With DFT (PBEsol), we obtain for the (010) surface of SiY3 [Pnma, no. 62] (t_film = 9.0 Å) a vacuum work function of 3.0 eV.
With DFT (r2SCAN), we obtain for the (100) surface of GeHfV [P4/nmm, no. 129] (t_film = 14.6 Å) a vacuum work function of 4.2 eV.
Calculations on a (101) film of Nb5Ga3 (about 11 Å thick, with Ta for the outermost Nb) with DFT (PBEsol) yield a vacuum work function of 4.2 eV.
With DFT (r2SCAN), we obtain for the (010) surface of Ru3CoNi2 [Cm] (5.2 Å film) (remark: doubtful) a vacuum work function of 4.5 eV.
Calculations on the (010) surface of Sc3Se2Si [C2/c, no. 15] (t_film = 11.4 Å) with TM yield a vacuum work function of 3.8 eV.
Calculations on the (100) surface of Al2Au7Cu [I4/mmm, no. 139] (t_film = 4.1 Å) with DFT (r2SCAN) (remark: doubtful) yield a vacuum work function of 4.8 eV.
With BEEF-vdW, we obtain for Te at the As position (Te_As) in a sheet of AsGeSe (on 1 of 12 sublattice sites) (remark: doubtful) a vacuum work function of 4.2 eV.
With TASK, we obtain for the (0001) surface of Ni2RhSc4 [R-3m, no. 166] (t_film = 21.6 Å) a vacuum work function of 2.1 eV.